Calculated properties

Formula	Symmetry	System	Theory	Ionization potential [eV]
MoS2	-	freestanding sheet	PBE	5.9
Zn3SSe2(100)	Cmc21, no. 36	11.7 Å film	PBEsol	5.9
MoTe2	-	W substituting for Mo in a sheet, 1 in 12	HSE06	5.2
NaScZn4N4(100)	P2/m, no. 10	5.8 Å film	PBE	3.4
GaAlO3	R-3	(0001) surface, 8.9 Å film	PBE+D4	6.7
In2GaSb3(100)	I-4m2, no. 119	9.2 Å film	HSE06	4.9
Y2O3(001)	P-421c, no. 114	11.7 Å film	PBEsol	4.1
SnGe2Te3(010)	Cm, no. 8	4.2 Å film	PBE	4.3